Calculated properties

We ran GGA-PBEsol on the Mo2N3Zr (010) surface (Cmc2_1) (22.5-Å-thick slab) and found that its average DOS within approximately ±0.2 eV of the Fermi level is 0.371 states/eV per atom. When the C5Ta4V (010) surface (Immm) (6.6-Å-thick slab) is calculated with GGA-PBEsol, the average DOS within approximately ±0.2 eV of the Fermi level is 0.384 states/eV per atom.